compound  case  functional  remark  ⁹¹Zr isotropic hyperfine coupling constant [MHz]
m-ZrO$_2$  Cl$_\text{O}$, charge +2, spin 1/2, on the O site with 3 Zr at a mean 2.09 Å, about C1 symmetry, nucleus: Zr with 7 O at 2.06 to 2.30 Å and 1 Cl at 2.95 Å, 2.19 Å from the atom with the most spin  DD-PBE0 on HSE06 geometries  this charge is never the stable one; the isotropic part is numerically unsure by about 3 MHz; the isotropic part lacks core polarization  6.38